First-principles data

PBEsol on HSE06 geometries run on diamond cubic Si in Fd-3m, No. 227, substitutional C next to C at an interstitial site, charge -1, spin 1/2, about C2v symmetry, nucleus: Si with 1 C at 1.89 Å and 3 Si at 2.35 to 2.42 Å, 1.89 Å from the atom with the most spin, mean of 2 alike finished: ∫(ρ↑ − ρ↓) dV over the atom's Voronoi cell = 0.017 electrons
RPBE on r2SCAN geometries run on Al3Sc in Pm-3m, No. 221, Mn solute atom at an Al lattice site, coherent TB on (111), (remark: not checked against measurements) finished: segregation energy at the site closest to the fault plane (negative = bound) = -0.048 eV